Simulation summary

Compound & Space group & Functional & Remark & ΔE_mix vs. Pm-3m BiCl3 and Pm-3m YCl3 [meV atom⁻¹] \\
\hline
YBiCl6 & P4/mmm & DFT (r2SCAN) & - & 12.3 \\
Y3BiCl12 & Im-3m & DFT (PBE) & doubtful: it includes the strain energy of another functional's geometry & 9.896 \\